1. LaYAgZn [F4̄3m, #216]: r2SCAN+rVV10 density of states N(E) averaged over approximately EF ± 0.4 eV 0.895 states/eV per atom
2. Hf₄NbS₁₀ [C2/m, #12], P atom occupying a S lattice site (site 3 of 5), 1-in-30 replacement: HSE06+D3(BJ) (remark: doubtful: the cells may differ in a second way, such as a distortion that only some of them made, so their differences needn't come from the stated change) density of states N(E) averaged over approximately EF ± 0.4 eV 0.030 states/eV per atom
3. NaTi₇Al₄N₄ [Aem2, #39], pair in the far arrangement: HISS density of states N(E) averaged over approximately EF ± 0.4 eV 0.267 states/eV per atom
4. HfIr₂Zn [Fm3̄m, #225], neutral Zn vacancy defect, 32 atoms/cell: r2SCAN+SOC (remark: doubtful) density of states N(E) averaged over approximately EF ± 0.4 eV 0.245 states/eV per atom
5. α-MoB₂, N atom occupying a B lattice site, 1-in-16 replacement: r2SCAN meta-GGA density of states N(E) averaged over approximately EF ± 0.4 eV 0.351 states/eV per atom
6. Au₂AgIn₂ [Pmmn, #59], neutral In vacancy defect (10-fold site), 30 atoms/cell: r2SCAN meta-GGA density of states N(E) averaged over approximately EF ± 0.4 eV 0.328 states/eV per atom
7. ScPdAuAg [I4̄m2, #119], neutral Pd vacancy defect, 32 atoms/cell: r2SCAN meta-GGA density of states N(E) averaged over approximately EF ± 0.4 eV 0.431 states/eV per atom
8. rocksalt CdO, Lu atom occupying a Cd lattice site, with 6.25% lutetium: AM05 density of states N(E) averaged over approximately EF ± 0.4 eV 0.039 states/eV per atom
9. Sr₂Al₃Sn [R3̄m, #166], Tl atom occupying an Al lattice site, 1-in-12 replacement: HSEsol density of states N(E) averaged over approximately EF ± 0.4 eV 0.332 states/eV per atom
10. ScCu₄Al [F4̄3m, #216], Zn atom occupying an Al lattice site, 1-in-4 replacement: HSE03 density of states N(E) averaged over approximately EF ± 0.4 eV 0.276 states/eV per atom
11. La₂TaIr₃Si₄ [P4̄m2, #115], W atom occupying a Ta lattice site, 1-in-4 replacement: HSE06 hybrid DFT density of states N(E) averaged over approximately EF ± 0.4 eV 0.475 states/eV per atom
12. Y₂Nb₂C₃ [P1̄, #2]: HSE06 hybrid DFT density of states N(E) averaged over approximately EF ± 0.4 eV 0.332 states/eV per atom
13. NiAl₁₂ [Im3̄, #204]: r2SCAN+rVV10 density of states N(E) averaged over approximately EF ± 0.4 eV 0.383 states/eV per atom
14. YMn₆Sn₆ [P6/mmm, #191], Ti atom occupying a Mn lattice site, 1-in-18 replacement: r2SCAN meta-GGA (remark: doubtful) density of states N(E) averaged over approximately EF ± 0.4 eV 0.629 states/eV per atom, spin polarisation near the Fermi level -40.00 %, net spin magnetisation per cell 57.69 Bohr magnetons, largest local magnetic moment (spin contribution) 3.846 Bohr magnetons
15. NbNiCuAl [F4̄3m, #216], neutral Al on the Nb site, 32 atoms/cell: HSE06 hybrid DFT density of states N(E) averaged over approximately EF ± 0.4 eV 0.315 states/eV per atom
16. MnTi₃C₂As₂ [P3m1, #156], B atom occupying a C lattice site (next to 3 Mn and 3 Ti), 1-in-8 replacement: r2SCAN meta-GGA density of states N(E) averaged over approximately EF ± 0.4 eV 0.438 states/eV per atom, spin polarisation near the Fermi level -12.99 %, net spin magnetisation per cell 7.758 Bohr magnetons, largest local magnetic moment (spin contribution) 2.532 Bohr magnetons
17. Ti₃AlC₂ MAX phase, Sb atom occupying a Ti lattice site (3-fold site), 1-in-24 replacement: HISS density of states N(E) averaged over approximately EF ± 0.4 eV 0.240 states/eV per atom
18. Rh₂ZnIn₂ [P4/mbm, #127]: r2SCAN meta-GGA density of states N(E) averaged over approximately EF ± 0.4 eV 0.391 states/eV per atom
19. L12 FePd₃, Pt atom occupying a Fe lattice site, 1-in-8 replacement: HSE06 hybrid DFT density of states N(E) averaged over approximately EF ± 0.4 eV 0.432 states/eV per atom, spin polarisation near the Fermi level -40.95 %, net spin magnetisation per cell 32.18 Bohr magnetons, largest local magnetic moment (spin contribution) 3.823 Bohr magnetons
20. Ta₂WSe₂Te₄ [P3m1, #156], neutral Ta vacancy defect (site 2 of 2), 36 atoms/cell: rev-vdW-DF2 (remark: doubtful: the cells may differ in a second way, such as a distortion that only some of them made, so their differences needn't come from the stated change) density of states N(E) averaged over approximately EF ± 0.4 eV 0.451 states/eV per atom
21. Ba₃Fe₂InO₉ [P3̄m1, #164], Mn atom occupying a Fe lattice site, 1-in-4 replacement: r2SCAN+rVV10 density of states N(E) averaged over approximately EF ± 0.4 eV 0.133 states/eV per atom, spin polarisation near the Fermi level 35.66 %, net spin magnetisation per cell 13 Bohr magnetons, largest local magnetic moment (spin contribution) 3.041 Bohr magnetons
22. Hf₃ZnP [Cmcm, #63]: GAM (remark: doubtful: it relaxed to a cell whose proportions differ from the given one's by over 8%) density of states N(E) averaged over approximately EF ± 0.4 eV 0.619 states/eV per atom
23. CaInGe [P63/mmc], Ta substituting for Ca (next to 6 Ge), 25% Ta: r2SCAN meta-GGA density of states N(E) averaged over approximately EF ± 0.4 eV 0.481 states/eV per atom
24. NbCo₄Ni [F4̄3m, #216], W atom occupying a Nb lattice site, 1-in-4 replacement: WC density of states N(E) averaged over approximately EF ± 0.4 eV 1.476 states/eV per atom, spin polarisation near the Fermi level -54.38 %, net spin magnetisation per cell 16.37 Bohr magnetons, largest local magnetic moment (spin contribution) 1.057 Bohr magnetons